DFT results

compound  system  method  remark  result
the gas-phase protolysis Cu(iPr-amd) + (CH3)2NNH2 → Cu(CH3N(CH3)NH) + HiPr-amd  HiPr-amd: N,N'-diisopropylacetamidine, iPr-amd: N,N'-diisopropylacetamidinate  ωB97M-V//ωB97X-D3(BJ)  this method missed its lab check on activation energies; the saddle lies below the separated products  enthalpy barrier at 298 K with respect to the free reactants on the singlet potential energy surface -81.4 kJ/mol
alpha-quartz GeO₂  hydrogen-hydrogen pair (Hᵢ–Hᵢ), charge +1, spin 1/2, about C1 symmetry, nucleus: O with 2 Ge at 1.73 to 1.74 Å, 1.74 Å from the atom with the most spin  HSE06  this charge is never the stable one  ¹⁷O Fermi contact term -114 MHz; anisotropic ¹⁷O hyperfine coupling constant b (A∥ = a + 2b) -7.55 MHz; ¹⁷O nuclear quadrupole coupling e²Qq/h -8.38 MHz; asymmetry of the EFG tensor 0.33; local spin population from Voronoi analysis 0.051 electrons; net s-electron spin within the atom's projector augmented-wave sphere 0.012 electrons
amorphous In-Ga-Zn oxide (In:Ga:Zn = 1:4:1)  In atom (bonded to 6 O at 2.11 to 2.26 Å), defect-free, quenched sample 5  LAK on r²SCAN geometries  such values missed their lab check, which had only other elements; a learned potential made the glass  quadrupole coupling constant C_Q of ¹¹⁵In -139 MHz
a-InGaO (In:Ga = 2:1)  O atom (bonded to 3 In and 1 Ga at 2.05 to 2.25 Å), no defects, quench #8  LAK on r²SCAN geometries  such values missed their lab check; a learned potential made the glass  oxygen-17 quadrupolar coupling C_Q -3.09 MHz
a-InGaO (In:Ga = 3:1)  12 non-hydroxyl O atoms (those within 4 Å of the defect) at interstitial H (charge -1; as a hydroxyl; nearest metals Ga at 2.7 Å, Ga at 2.7 Å, In at 2.8 Å, In at 2.8 Å and Ga at 3.2 Å)  r2SCAN  not checked against measurements; a learned potential made the glass; metals trap two of the electrons, and in HSE06 such forms are almost never as stable as charge +1; includes a lasting rearrangement of the glass; without the cell's charged background, about 0.2 eV higher per unit of positive charge  mean O 1s binding energy shift in the initial-state approximation, relative to the same atoms without the defect 0.02 eV
AlH(CH₃)₂(ads) on (Al,Rh)-terminated RhAl(110) with CH₃(ads) already present at 7.9 nm⁻²  slab area 1.01 × 10⁻¹⁴ cm² per cell  rev-vdW-DF2  this method missed its lab check on clean surfaces; a bond is so stretched that an adsorbate may be little more than its pieces; it binds differently on the clean surface  ΔΔE_ads vs. clean surface (positive = weaker binding) 1.92 eV
Y- and V-codoped o-ZrO₂ (Pca2₁), Y at 3.12% and V at 3.12% of the cation sublattice  unstressed, one Zr₃₀YVO₆₄ SQS, uniform polarization inversion, polar → tetragonal → reversed polar  r²SCAN+rVV10  -  transition-state cell volume normalised by the number of cation sites 34.15 Å³; theoretical band gap (at the transition state) 2.49 eV
low quartz (SiO₂)  tin-fluorine pair (Sn_Si–F_O), spin state with total moment 0 μB for defect charge +1 and 1 μB for defect charge 0, metastable form of the defect at charge +1  HSE06  it has rearranged away from the named sites  mass-weighted atomic displacement between the relaxed +1 and 0 charge states 7.82 amu^½ Å; maximum ionic displacement between the +1 and 0 charge states 0.58 angstrom
GaN  nitrogen-phosphorus pair (Nᵢ–P_N), charge 0, spin 1/2, about Cs symmetry, nucleus: Ga with 3 N at 1.92 to 1.97 Å and 1 P at 2.18 Å, 2.18 Å from the atom with the most spin  PBEsol on HSE06 geometries  the isotropic part lacks core polarization  ⁶⁹Ga isotropic hyperfine coupling -45.3 MHz; ⁶⁹Ga anisotropic hyperfine parameter b (A∥ = a + 2b) -3.85 MHz
clean Cu(111) surface  C atom (in C5H5; bonded to H and 2 C, and to Cu of the surface; one of 5 alike) of reacted LaCp3 (split into C10H10La (on Cu) and C5H5 (on Cu)), θ = 1.14 nm⁻²  RPBE ΔSCF on r²SCAN+rVV10 geometries  its lab check passed, but had no case like this; other products may be lower  C 1s binding energy (referenced to the Fermi level, calibrated to one measured line) 284.26 eV
a-InGaZnO (In:Ga:Zn = 1:3:6)  O atom (bonded to 1 Ga and 3 Zn at 1.96 to 2.06 Å), no defects, quench #6  r²SCAN with semicore states  such values missed their lab check; a learned potential made the glass  oxygen-17 quadrupolar coupling C_Q 3.28 MHz
O-covered W(110) (0.50 ML, threefold sites, 2×1)  C atom (in C6H14N; bonded to 3 H and C; one of 4 alike) of the adsorbed product of the step SiH3(NiPr2) → SiH3* + NiPr2*, θ = 0.88 nm⁻²  r²SCAN on r²SCAN+rVV10 geometries  the product may have lower forms  ground-state Bader charge of C 0.01 e; QTAIM charge of C in the presence of the core hole, including the hole's charge -1.10 e; adsorbate Bader electron gain in the core-hole state (overstates charge transfer) 0.45; full span of initial-state C 1s XPS shifts within the set of like atoms (highest − lowest) 0.11 eV